DFT results

- (2×2) phase of fcc-site O on Ir(111) at 1/4 ML coverage, surface Ir atom (bonded to 9 Ir, and to C of the adsorbate; 1.1 Å below the adsorbate-free surface's top heavy atom) beside intact adsorbed acetylacetone (enol), adsorption density 0.98 nm⁻²: PBEsol ΔSCF on r2SCAN+rVV10 geometries (remark: its lab check passed, but had no case like this; a bond of the surface opens) core-level Ir 4f7/2 binding energy (from the Fermi level, calibrated to one measured line) 60.45 eV, core-level Ir 4f7/2 binding-energy shift (relative to the substrate's own line) -0.35 eV